DFT results

formula; space group; case; method; result
Sc3ZrO; No. 221; neutral point defect V_Zr, supercell size: 40 atoms; r2SCAN+SOC; density of states N(E) averaged over approximately E_F ± 0.4 eV 1.173 states/eV per atom
BaPd2PSb; No. 69; point defect As_P, 1/6 substitution; DFT-PBEsol; density of states N(E) averaged over approximately E_F ± 0.4 eV 0.440 states/eV per atom
Ba3ScTi2O9; No. 164; neutral point defect Sc_Ti, supercell size: 30 atoms; hybrid DFT (HSE06); "density of states N(E) averaged over approximately E_F ± 0.4 eV 0.302 states/eV per atom; spin polarisation in the vicinity of the Fermi level -91.88 %; maximum spin magnetic moment on a single atom 0.315 μ_B"
Al2C; No. 194; point defect Pb_Al, 1/36 substitution; hybrid DFT (HSE06); density of states N(E) averaged over approximately E_F ± 0.4 eV 0.108 states/eV per atom